Simulation summary

We ran r²SCAN+rVV10 on SnCl4 adsorbed on fluorinated α-Al2O3(0001), with 15.3 bridging F per nm² (coverage 0.73 per nm², intact) and found that its d_min(Cl_ads···F_surf), nonbonded is 3.18 Å and its largest change in d(Sn–Cl) from the free to the adsorbed molecule is 0.001 Å. When SiCl4 on the Si(100)-(2×1):F surface, one F on every dimer atom (coverage 0.85 per nm², intact) is calculated with r²SCAN+rVV10, the d_min(Cl_ads···F_surf), nonbonded is 3.05 Å and the largest change in d(Si–Cl) from the free to the adsorbed molecule is 0.011 Å.